Calculated properties

LiGaSiTeSe3 (P1)
functional: derived from HSE06, and from the study of doping limits (r²SCAN+rVV10, against HSE06's band edges)
energy span from the hole-doping limit to the electron-doping limit: 0.71 eV

O₇ReSbZn (No. 147)
functional: r²SCAN+rVV10
total magnetic moment per atom: 0.0 μ_B/atom

orthorhombic BeSiN$_{2}$(1 1 0) (Pca2$_{1}$, orthorhombic)
functional: r2SCAN
surface energy per unit area: 2.5 J/m^2

half-Heusler ZrPdGe(1 0 0)
functional: r²SCAN+rVV10
surface energy per unit area: 2.0 J/m^2

monoclinic LiBiTiO$_{4}$ (P2/c, monoclinic)
functional: HSE06
calculated band gap: 3.6 eV

tetragonal Hf$_{12}$Mo$_{4}$N$_{15}$ (P4/mmm, tetragonal), V$_{N}^{0}$ center, N-rich
functional: r2SCAN
energy of formation: 0.7 eV

rutile TiO2 (P42/mnm)
functional: HSE06
calculated direct band gap: 3.39 eV
measured: smallest direct gap = 3.2 eV (rutile)

rhombohedral Rh$_{2}$(SO$_{4}$)$_{3}$ (R-3, rhombohedral)
functional: r2SCAN
bulk elastic modulus: 74 GPa

trigonal RaZn$_{3}$O$_{4}$ (P3$_{1}$21, trigonal)
functional: r²SCAN+rVV10
modulus of rigidity: 45 GPa
tensile modulus: 120 GPa

rhombohedral La$_{3}$BiSe$_{3}$ (R3c, rhombohedral)
functional: r²SCAN+rVV10
bulk elastic modulus: 63 GPa

tetragonal SbB$_{5}$As$_{4}$O$_{20}$ (I-4, tetragonal)
functional: an optimally tuned hybrid with spin-orbit coupling
calculated band gap: 7.4 eV

V2W2MoO14 (P1)
functional: G0W0@r²SCAN
calculated E$_{g}$ (G0W0): 3.08 eV

trigonal W$_{2}$As$_{3}$S$_{4}$(11-23) (P312, trigonal)
functional: r²SCAN+rVV10
surface energy per unit area: 1.1 J/m^2

orthorhombic La$_{3}$AlO$_{6}$ (Cmc2$_{1}$, orthorhombic)
functional: GW (G0W0@r²SCAN)
calculated band gap: 6.8 eV

Mg2CdZn7Te2O16 (C2221)
functional: HSE06
calculated band gap: 2.9 eV

rhombohedral CsSc$_{2}$ThAsTe$_{3}$ (R3m, rhombohedral)
functional: r2SCAN
volume per atom: 31 Å3/atom

tetragonal Sc$_{3}$AsS$_{3}$ (P4$_{1}$, tetragonal)
functional: r2SCAN
volume per atom: 21 Å3/atom

triclinic Fe$_{3}$Al$_{2}$Si$_{3}$ (P-1, triclinic), temperature: 300, doping: 20
functional: r2SCAN
electron m*$_{cond}$ at n = 10²⁰ cm⁻³ and 300 K: 3.47 mₑ
complexity factor (n-type, 10²⁰ carriers/cm³, 300 K): 2.3
peak thermoelectric power factor (PF) for electrons at 300 K with a constant relaxation time of 10 fs: 16.6 μW/(cm K²)
doping-optimised n-type power factor along the most favourable axis at 300 K for a 10 fs scattering time: 25.5 μW/(cm K²)
thermoelectric power factor (PF) anisotropy ratio, best/worst axis, with electron doping optimized for the best axis (T = 300 K): 4.2
conductivity effective mass at a hole concentration of 10²⁰ cm⁻³ and 300 K: 0.77 mₑ

tetragonal Ta$_{3}$W$_{2}$Ni$_{4}$ (P4/mmm, tetragonal)
functional: r2SCAN
spin polarization of the current (negative for minority spin): 0.00 %
lowest intraband plasma frequency over all polarization directions: 1.92 eV
maximum plasma frequency over all directions: 4.46 eV
ρλ product: 15.9 10⁻¹⁶ Ω m²
ρλ figure of merit along the optimum axis: 11.6 10⁻¹⁶ Ω m²
ρλ figure of merit along the least favorable axis: 61.7 10⁻¹⁶ Ω m²

cubic CoAsS (P2$_{1}$3, cubic)
functional: r²SCAN+rVV10
D$_{calc}$: 6.47 g/cm^3
E$_{hull}$ (compound itself excluded from the hull): 7 meV/atom
E$_{coh}$: 4.22 eV per atom
measured: density = 6.275 g/cm³ (cobaltite, NiSbS type, 298 K, X-ray diffraction)

Ca2InThTe4 (I4/mmm)
functional: r²SCAN+rVV10
bulk elastic modulus: 46 GPa

triclinic ordered Hf$_{0.75}$Zr$_{0.25}$O$_{2}$(0 0 1) (P1, triclinic)
functional: r2SCAN
surface energy per unit area: 1.6 J/m^2

rhombohedral La$_{5}$Cu$_{3}$GaSi$_{4}$BrF (R3m, rhombohedral)
functional: r²SCAN+rVV10
bulk elastic modulus: 74 GPa

monoclinic NaAl$_{7}$ON$_{7}$H (C2/m, monoclinic)
functional: r2SCAN
total magnetic moment per atom: 0.0 μ_B/atom

Sc3CoPt2 (Cmmm)
functional: r2SCAN
bulk elastic modulus: 134 GPa

cubic Os$_{4}$TlSb$_{12}$(1 0 0) (Im-3, cubic), slab: large
functional: r2SCAN
ΔE_OH* (r2SCAN): -0.15 eV
ΔE_OOH* (r2SCAN): 3.18 eV
r²SCAN relative adsorption energy ΔΔE_ads(OH − OOH): -3.33 eV

triclinic (H$_{3}$O)$_{8}$Sn$_{3}$(XeCl$_{4}$)Cl$_{20}$·32H$_{2}$O (P-1, triclinic), no spin
functional: r²SCAN+rVV10
volume per atom: 11 Å3/atom

orthorhombic Hf$_{3}$NiPt$_{2}$(1 0 1) (Pnma, orthorhombic), no spin
functional: r2SCAN
surface energy per unit area: 2.0 J/m^2

hexagonal LiIn$_{2}$N$_{2}$ (P6$_{3}$/mmc, hexagonal)
functional: r2SCAN
weighted surface energy of the Wulff shape: 0.91 J/m^2
Wulff area fraction of the main facet family: 47 %
Wulff shape flatness: 1.62
elongation of the Wulff shape: 1
Wadell sphericity of the Wulff polyhedron: 0.83
E$_{f}$ of a 5 nm nanoparticle: -0.098 eV per atom

trigonal Nd$_{2}$Ti$_{3}$O$_{9}$ (P-3c1, trigonal)
functional: r2SCAN
remark: 4f moments left out
total magnetic moment per atom: 0.0 μ_B/atom

orthorhombic MgBeTe$_{2}$ (Pna2$_{1}$, orthorhombic), Li$_{Be}$ center
functional: the study of a defect (r²SCAN+rVV10, against HSE06's band edges, with one trapped carrier's self-interaction removed)
energy of formation of the defect with the Fermi energy at the gap centre, in the growth limit that favours it: -0.23 eV

Ti3CH2 (R3m)
functional: r2SCAN
heat of formation: -0.6 eV per atom